With r2SCAN, we obtain for the (103) surface of Ca7Ge3N2 (I4/mmm) an E$_{surf}$ of 0.57 J m⁻².

Calculations on scheelite-type ZrSiO$_4$ with r2SCAN (on a learned potential's structures, which DFT didn't relax again where its forces were small, with any size correction from that potential's own relaxations) yield a lowest energy barrier for long-range migration of interstitial Cu of 0.79 eV.

Calculations on the (112) surface of chromium cobalt phosphide (CrCoP) (Pnma) with r2SCAN yield an E$_{surf}$ of 1.77 J m⁻².

Calculations on GeSb2Se4 (R-3m) with an optimally tuned hybrid (PBE-based) yield a tuned percentage of short-range HF exchange of 19.4 % and a spatial spread of the Wannier orbital on which the hybrid functional is tuned of 5.35 Å².